First-principles data

amorphous InGaZnO4 (cooled at 270 K/ps), O atom (neighbours Ga at 1.87 Å (which has 5 O), In at 2.05 Å (5 O), In at 2.14 Å (6 O); 1.94 Å from the defect) at an O vacancy (charge +2; the missing O was bonded to 3 In; nearest metals In at 2.3 Å, In at 2.5 Å, In at 2.7 Å, In at 3.2 Å and Ga at 3.5 Å), 1 eV broadening, energy scale calibrated to ZnO's measured peak / LAK with a full core hole on r2SCAN geometries (remark: such values missed their lab check; a learned potential made the glass) / leading-edge position of the O K-edge XAS at σ_abs = 0.25 Mb 531.19 eV / normalized first moment of the O K-edge XAS spectrum over 528–548 eV 538.76 eV / E_peak (O K-edge XAS, peak 1 of 4) 533.5 eV / O K-edge photoabsorption peak location (no. 2 of 4) 537.9 eV / O K-edge photoabsorption peak location (no. 3 of 4) 540.5 eV / O K-edge NEXAFS peak position (4th of 4) 546.0 eV
methylated a-SiO2 representing SiOCH, with surface densities of 2.8 nm⁻² for Si-CH3 and 1.4 nm⁻² for OH, bis(cyclopentadienyl)ruthenium adsorbed on a full inhibitor layer of bis(dimethylamino)dimethylsilane (bound by SiMe2(NMe2)2 + H* → SiC4H12N* + C2H7N; 0.7 per nm²), A = 1.45 nm² per cell / HSE06-D3(BJ)//r2SCAN+rVV10 (remark: not checked against measurements; one patch of a glass that a learned potential made; the slab may have a lower form) / molecular ΔE_ads (negative for binding) -0.71 eV